formula	case	functional	remark	result
methanol on the bare TiC(100) surface	molecularly adsorbed at 0.82 per nm²	vdW-DF2	-	shortest bond from adsorbate O to surface Ti 2.33 Å
acetylacetone (enol) adsorbed on bare tetragonal SrTiO3(001), TiO2-ended	molecularly adsorbed at 0.83 per nm²	r2SCAN+rVV10	the real surface's reconstruction is left out; at best metastable, as a reacted form is lower in r2SCAN+rVV10	shortest bond from adsorbate O to surface Ti 1.92 Å; shortest bond from adsorbate C to surface O 1.45 Å